Calculated properties

Task: estimate the HSE06 (relaxed in HSE06) result for interstitial H in amorphous InGaZnO4 of low density (5.24 g/cm³) (remark: a learned potential made the glass; not checked against measurements; the RPA puts such levels lower in energy; some of its traps are shallow in r2SCAN, and may ionise in a larger cell).
Answer: standard deviation over samples of the +1/-1 occupancy level, each charge at its most stable site 0.21 eV